At the r2SCAN + dilute-defect thermodynamics level, NiSi2 (Fm-3m) (0.2 at.% excess Si) (remark: this method missed its lab check on diffusion in compounds; which defect holds an off-stoichiometry is unsure) shows an Ea,eff(V_Ni, 300 °C), formation plus migration of 2.28 eV, an Ea,eff(V_Si, 300 °C), formation plus migration of 2.30 eV, an effective activation energy for diffusion via the Ni antisite-vacancy pair at 300 °C (formation + migration) of 4.85 eV, a total effective activation energy for diffusion by vacancy pairs (divacancies) at 300 °C, formation plus migration of 2.62 eV, an apparent activation energy for interstitial-mediated diffusion at 300 °C, Ni interstitial, formation plus migration of 5.14 eV and an apparent activation energy for interstitial-mediated diffusion at 300 °C, Si interstitial, formation plus migration of 4.36 eV.

At the r2SCAN + dilute-defect thermodynamics level, Ni2Si (#62) (0.2 atomic percent excess silicon) (remark: this method missed its lab check on diffusion in compounds) shows an effective activation energy for diffusion via Ni vacancies along the b axis at 300 °C (formation + migration) of 1.00 eV, an effective activation energy for diffusion via Si vacancies along the b axis at 300 °C (formation + migration) of 4.72 eV, an effective activation energy for diffusion along b via the Ni antisite-vacancy pair at 300 °C (formation + migration) of 7.25 eV, an effective activation energy for diffusion along b via the Si antisite-vacancy pair at 300 °C (formation + migration) of 1.00 eV, an effective Arrhenius activation energy at 300 °C for interstitial diffusion of Ni along [010], defect formation included of 4.47 eV and an effective Arrhenius activation energy at 300 °C for interstitial diffusion of Si along [010], defect formation included of 3.42 eV.

At the PBEsol + dilute-defect thermodynamics level, Al3Ni5 (#65) (0.2 at.% off stoichiometry on the Al-rich side, lattice constants a < b) (remark: the same calculation in r2SCAN missed its lab check on diffusion in compounds) shows an apparent activation energy for a-axis diffusion by the Ni vacancy mechanism at 300 °C, vacancy formation plus migration of 2.24 eV and a total effective diffusion barrier (formation + migration) for Ni_i along [100] at 300 °C of 4.37 eV.

According to r2SCAN + dilute-defect thermodynamics, Ni3Si (#221) (0.2 atomic percent excess silicon) (remark: this method missed its lab check on diffusion in compounds; uses lower magnetic states in which it wasn't relaxed) has an Ea,eff(V_Ni, 300 °C), formation plus migration of 2.33 eV, an Ea,eff(V_Si, 300 °C), formation plus migration of 5.07 eV, an effective activation energy for diffusion via the Ni antisite-vacancy pair at 300 °C (formation + migration) of 6.74 eV, an effective activation energy for diffusion via the Si antisite-vacancy pair at 300 °C (formation + migration) of 2.21 eV, a total effective activation energy for diffusion by vacancy pairs (divacancies) at 300 °C, formation plus migration of 4.83 eV and an apparent activation energy for interstitial-mediated diffusion at 300 °C, Ni interstitial, formation plus migration of 4.07 eV.

According to r2SCAN + dilute-defect thermodynamics, NiSi (#62) (0.2 atomic percent excess nickel) (remark: this method missed its lab check on diffusion in compounds; a lower path may exist) has an apparent activation energy for a-axis diffusion by the Ni vacancy mechanism at 300 °C, vacancy formation plus migration of 4.76 eV, a Q_eff ∥ a (300 °C, Ni antisite-vacancy pair, formation + migration) of 2.10 eV and a Q_eff ∥ a (300 °C, Si antisite-vacancy pair, formation + migration) of 8.50 eV.